Calculated properties

Task: estimate the a collision-limit estimate on ωB97M(2)//PBE0-D3(BJ) result for the gas-phase reaction YCl2(OEt) → YCl2 + OEt (remark: not checked against measurements).
Answer: log10 of an upper bound on the high-pressure rate constant in s⁻¹ (200 °C) -35.0, log10 of an upper bound on the high-pressure rate constant in s⁻¹ (300 °C) -25.6 and log10 of an upper bound on the high-pressure rate constant in s⁻¹ (400 °C) -18.9

Q: What does a collision-limit estimate on PBE0-D3(BJ) give for the gas-phase reaction Ti(NMe2)3(OMe) → Ti(NMe2)2(OMe) + NMe2 (remark: not checked against measurements)?
A: The log10 of an upper bound on the high-pressure rate constant in s⁻¹ (200 °C) is -13.8, the log10 of an upper bound on the high-pressure rate constant in s⁻¹ (300 °C) is -7.9 and the log10 of an upper bound on the high-pressure rate constant in s⁻¹ (400 °C) is -3.7.

Task: estimate the a collision-limit estimate on ωB97M(2)//PBE0-D3(BJ) result for the gas-phase reaction Co(guan)3 → Co(guan)2 + guan (guan: N,N'-diisopropyl-2-dimethylamidoguanidinato) (remark: not checked against measurements; the functionals disagree widely; far from the other functionals; a ground state's spin is unsure).
Answer: log10 of an upper bound on the high-pressure rate constant in s⁻¹ (200 °C) 0.7, log10 of an upper bound on the high-pressure rate constant in s⁻¹ (300 °C) 4.7 and log10 of an upper bound on the high-pressure rate constant in s⁻¹ (400 °C) 7.4

Task: estimate the a collision-limit estimate on CCSD(T)//PBE0-D3(BJ) result for the gas-phase reaction SiHMe(OEt)2 → SiMe(OEt)2 + H (remark: not checked against measurements).
Answer: log10 of an upper bound on the high-pressure rate constant in s⁻¹ (200 °C) -27.4, log10 of an upper bound on the high-pressure rate constant in s⁻¹ (300 °C) -19.7 and log10 of an upper bound on the high-pressure rate constant in s⁻¹ (400 °C) -14.3